First-principles data

Calculations on an O vacancy near the interface of orthorhombic Hf0.5Zr0.5O2(100) on amorphous SiO2 (0.3 Å into the orthorhombic Hf0.5Zr0.5O2 from interface 2, at a site bonded to 1 Hf + 1 Si + 1 Zr) with HSE06 (remark: one site in one model; a metastable level; the defect moves or rebonds away from this site; this method missed its lab check) yield a (+1/0) charge transition level above the a-SiO2 VBM of 3.69 eV and a trap level (+1/0) below EC of a-SiO2 of 3.78 eV.
With transition-state theory on HSE06-D3(BJ)//r²SCAN+rVV10, we obtain for (ethylcyclopentadienyl)(pyrrolyl)ruthenium adsorbed on a full inhibitor layer of acetic acid (bound by AcOH + OH* → C2H3O2* + H2O; 3.4 per nm²) on a-SiO2 with a surface OH coverage of 4.1 per nm² (1.45 nm² cell) (remark: not checked against measurements; one patch of a glass that a learned potential made; the slab has a lower form; with estimated vibrations) an Arrhenius activation energy of molecular desorption at 250 °C of 0.65 eV, a log10 of the molecular desorption rate constant in s⁻¹ at 150 °C of 10.2, a log10 of the molecular desorption rate constant in s⁻¹ at 250 °C of 11.7 and a log10 of the molecular desorption rate constant in s⁻¹ at 350 °C of 12.7.
Calculations on an O atom (bonded to 2 In and 2 Zn; 3.04 Å from the defect) at an O vacancy (charge 0; the missing O was bonded to 1 In, 1 Ga and 1 Zn; nearest metals In at 1.4 Å, Ga at 1.4 Å, Zn at 2.6 Å, Zn at 3.4 Å and Zn at 3.5 Å) in underdense amorphous InGaZnO4 of density 5.24 g/cm³ with r2SCAN (remark: not checked against measurements; a learned potential made the glass; with the core hole its sign may differ) yield an initial-state O 1s core-level shift (CLS) from the mean O binding energy in the defect-free film of 0.21 eV and a defect-induced initial-state shift in the O 1s binding energy of the same atom of -0.13 eV.
Calculations on SiBrCl3* → SiCl3* + Br* on Si-terminated TiSi(210) (b < c < a) with harmonic transition-state theory on r²SCAN+rVV10//rev-vdW-DF2 (remark: the same calculation in rev-vdW-DF2 missed its lab check on barriers) yield a log10 of the forward rate constant in s⁻¹ at 200 °C of 8.8, a log10 of the forward rate constant in s⁻¹ at 300 °C of 9.5, a log10 of the forward rate constant in s⁻¹ at 400 °C of 9.9, a log10(k_rev/s⁻¹) at 300 °C, per site at unit coverages of -5.0 and a log10 of the reaction probability per gas-surface collision at 300 °C of -1.6.
With HSE06, we obtain for the Σ11 (113)[1-10] symmetric tilt grain boundary in rock-salt MgO (remark: not checked against measurements) a work of separation, W_sep of 1.54 J/m2.
Calculations on the reaction MeSO3H → O3SMe* + H* (by O-H scission; MeSO3H = methanesulfonic acid) on amorphous HfO2 with 6.7 OH per nm² (1.19 nm² cell) with r²SCAN+rVV10 (remark: one patch of a glass that a learned potential made) yield a H–O bond length of the newly formed bond in the product of 0.98 angstrom and an O–Hf bond length of the newly formed bond in the product of 2.27 angstrom.
With r²SCAN+rVV10, we obtain for the etch step (*N)2(*NH)SiF + H2O(g) → (*N)2SiF(OH)···*NH2 (H2O adding across the Si-N back bond (to *NH); biaxially strained by -2%) on NH2/NH-terminated β-Si3N4(0001) (6.0 NH2/nm², 6.0 NH/nm²) (1.44 nm² cell) a Si-O distance at the transition state (a bond that the reaction forms) of 1.90 Å, a N-H distance at the transition state (a bond that the reaction forms) of 1.32 Å, a scissile O–H bond length in the transition structure of 1.15 angstrom and a lower bound for the imaginary wavenumber at the transition state of 956 1/cm.
With transition-state theory on optB88-vdW//r²SCAN+rVV10, we obtain for (cyclopentadienyl)trimethoxohafnium adsorbed on a full inhibitor layer of (dimethylamino)trimethylsilane (bound by SiMe3(NMe2) → SiC5H14N* + ½ H2; 1.9 per nm²), less one molecule per cell, on bare ruthenium(0001) (1.57 nm² cell, gas at 10 Pa) (remark: not checked against measurements; with estimated vibrations) a log10 θeq of the intact molecule at 250 °C, neglecting reactions of 0.0.
With r²SCAN molecular dynamics, we obtain for the recoil ejection of F from the surface of (OH + H)/Si(100)-(2×1) (one pair per dimer, all OH on one side of the row, then OH → F at 2.5 nm⁻²) (kick along the outward normal to the F atom, which has 1 F-Si bond to the surface and lies 0.60 Å below the highest atom, 1.18 nm² cell at 0 K, one trajectory after a recoil of 6.895 eV) an E⊥(F) at t = 6.72 fs of 5.32 eV, an E⊥(F) at t = 14.71 fs of 3.50 eV, an E⊥(F) at t = 23.71 fs of 2.30 eV, an E⊥(F) at t = 34.21 fs of 1.61 eV, an E⊥(F) at t = 47.71 fs of 1.19 eV and an E⊥(F) at t = 62.71 fs of 1.00 eV.
With r²SCAN+rVV10, we obtain for the reaction [C5H7O2]* + Mo(PhEt)2 → [C5H7O2]Mo(PhEt)* + PhEt (Mo(PhEt)2 = bis(ethylbenzene)molybdenum) at a full inhibitor layer of acetylacetone (enol) (bound by Hacac + OH* → C5H7O2* + H2O; 3.6 per nm²) on a-Al2O3 with a surface OH coverage of 7.2 per nm² (1.11 nm² cell) (remark: not checked against measurements; crowded by its periodic images; from a constrained structure, not a true saddle; one patch of a glass that a learned potential made; the slab has a lower form; the top may be a constrained point on the way into the layer; the true top may be higher) an activation barrier from the adsorbed state of 2.50 eV.
With CCSD(T)//PBE0-D3(BJ), we obtain for the gas-phase reaction InCl2(iPr-amd) → InCl2 + iPr-amd (iPr-amd: N,N'-diisopropylacetamidinato) (remark: not checked against measurements) a bond dissociation energy at 298 K (as an enthalpy) of 362.1 kJ/mol.
With HSE06 ΔSCF, we obtain for an Al atom (bonded to 4 O at 1.74 to 1.85 Å; 2.4 Å from the defect's centre; 5.0 Å into the amorphous Al2O3 from the interface) at an O vacancy with added N (charge 0; spin moment 1 μB; 5.3 Å into the amorphous Al2O3 from the interface) in a stack of amorphous Al2O3 on amorphous In3GaZn2O8 (remark: atoms' shifts narrowly missed their lab check; one small model of the interface; the mean of any spin-split line; the frozen core made Al's shifts 12% off in test molecules) an Al 2p CLS vs. the same atom with the defect absent of 0.08 eV.
Calculations on MoO2F on Mo(321) with optB88-vdW//rev-vdW-DF2 (remark: the same calculation in rev-vdW-DF2 missed its lab check) yield an E_ads (negative if bound) of -6.14 eV and a formation energy relative to Mo(s), HF(g), H2O(g) and H2(g) of -4.61 eV.
With HSE06, we obtain for H interstitial near the amorphous Al2O3/amorphous InGaZnO4 interface (1.7 Å into the amorphous InGaZnO4 from interface 2, bonded to 1 O at charge +1, bonded to 1 In at charge -1) (remark: one site in one model; shallow levels aren't counted) a q for E_VBM ≤ EF ≤ E_CBM in a-InGaZnO4 of 1 e.
Calculations on the reaction N(CH3)2* → CH3NCH2* + H* on Si-terminated hexagonal MoSi2(10-11) with r²SCAN+rVV10//rev-vdW-DF2 (remark: the same calculation in rev-vdW-DF2 missed its lab check) yield an ETS − EIS, with the adsorbed reactant as initial state of 1.10 eV.
Calculations on the reaction of Si(OH)3-NH2 (SiN cluster model) with liquid water to break the Si-N bond (2 further explicit waters, in pure water, associative path) with ωB97M-V/C-PCM//B3LYP-D4 (remark: this method missed its lab check) yield a Gibbs free energy of the reactant complex relative to the separated reactants at 25 °C of 7.4 kJ/mol, a G_rel of the 1st TS (Si–O formation with 2-fold H transfer, 25 °C, separated reactants as reference) of 63.8 kJ/mol, a Gibbs free energy of the intermediate (adduct) relative to the separated reactants at 25 °C of -6.3 kJ/mol, a ΔG_TS2 relative to the free reactants (Si-N breaking, T = 25 °C) of 1.8 kJ/mol and a free energy of the product complex with respect to the isolated reactants at 25 °C of -40.8 kJ/mol.